Calculated properties

interstitial O defect in the near-interface region of an amorphous Al2O3/bixbyite In2O3(001) stack, 7.5 Å into the bixbyite In2O3 from interface 1, bonded to 1 In + 2 O at charge +2, bonded to 4 In at charge -2; r²SCAN (remark: one site in one model; shallow levels aren't counted; the defect moves or rebonds away from this site; its depth differs with its charge); stable charge with the Fermi level at the VBM of bixbyite In2O3: 0.00 e; stable charge with the Fermi level at the CBM of bixbyite In2O3: -2 e